compound  symmetry  method  remark  result
intermetallic Sc8FeCu2  C2/m  DFT (r2SCAN)  metallic, and in good metals electrons carry most of the heat  ratio of bulk modulus to shear modulus 1.90; compressional wave velocity 5.42 km s⁻¹; vt 3.01 km s⁻¹; average elastic wave velocity vm 3.35 km s⁻¹; Debye characteristic temperature 368 K; minimal lattice thermal conductivity (k_min) 0.87 W/m·K
6H-BaCrO3  -  hybrid DFT (HSE06)  -  maximum magnitude of the atomic-sphere moment μ(Cr) 2.42 Bohr magnetons
sodium silver yttrium fluoride (NaAg2YF6)  C2/m  DFT (r2SCAN)  -  DOS effective mass md* of the conduction band 0.57 m0; conduction-band effective DOS at 300 K 1.1e+19 cm^-3; E_CB2 − E_CB1 3.32 eV; mh* 11 m0; valence-band density-of-states effective mass 12 m0; valence-band effective DOS at 300 K 1e+21 cm^-3
Mg8Pd2Sn  Imm2  DFT (r2SCAN)  -  average Bader charge of Mg 1.41 e; average Bader charge of Pd -4.05 e; average Bader charge of Sn -3.14 e